Simulation summary

| compound | case | method | remark | zinc 2p core-level binding energy minus its mean value in the film without defects [eV] |
|---|---|---|---|---|
| amorphous InGaZnO4 | Zn atom (neighbours O at 1.91, 1.99, 2.04 and 2.13 Å; nearest metal Ga at 2.91 Å; 2.12 Å from the defect) at an O vacancy (charge +2; the missing O was bonded to 2 In and 2 Zn; nearest metals Zn at 2.1 Å, In at 2.3 Å, In at 2.4 Å, Zn at 2.6 Å and Ga at 3.2 Å) | LAK ΔSCF on r2SCAN geometries | not checked against measurements; a learned potential made the glass; without the cell's charged background, about 0.2 eV higher per unit of positive charge | 0.61 |